Computed values

At the PET-OMAD-S (machine-learned potential) level, RbCaSbI6 in P312, trigonal (biaxially strained by +1.5% in the (0001) plane) (remark: without LO-TO splitting) shows a highest zone-center phonon frequency of 178 cm⁻¹.